Computed values

Task: estimate the DFT (PBEsol) result for the (010) surface plane of PtZrGe2 [Pmn21] (film thickness 12.4 Å).
Answer: surface formation energy 1.31 J/m^2

Q: What does DFT (PBEsol) give for the (100) surface plane of Al4GaAs5 [Imm2] (film thickness 8.0 Å)?
A: The surface formation energy is 0.79 J/m^2.

Q: What does PET-OMat-S (machine-learned potential) give for the (100) surface plane of VAlO4 [I-4m2] (film thickness 7.4 Å)?
A: The surface formation energy is 0.27 J/m^2.

Task: estimate the DFT (PBE) result for the (100) surface plane of Ga3Co [P42/mnm] (film thickness 9.4 Å).
Answer: surface formation energy 1.45 J/m^2